When the hcp Ru (11-22)[1-100] symmetrical tilt grain boundary containing S (1.06 solute atoms per nm²) is calculated with r2SCAN (remark: this method missed its lab check), the lowest segregation energy E_seg,min with respect to the most stable solute site in bulk Ru (negative if bound) is -0.89 eV.

We ran RPBE on N diffusion along the coincidence interface of Ru(0001) with β-Si3N4(0001) (matched at 25:3 surface cells, rotated by 30°, Si3N4 strained by 2.6% and 2.6%) (remark: the same calculation in r2SCAN missed its lab check; an idealized interface) and found that its E_seg relative to the most stable bulk Ru site (negative = bound) is -2.19 eV.

We ran PBEsol on Co diffusion along the coincidence interface of Ru(0001) with Ti-terminated TiN(111) (matched at 16:13 surface cells, rotated by 13.9°, TiN strained by 0.3% and 0.3%) (remark: the same calculation in r2SCAN missed its lab check; an idealized interface) and found that its E_seg relative to the most stable bulk Ru site (negative = bound) is -0.42 eV.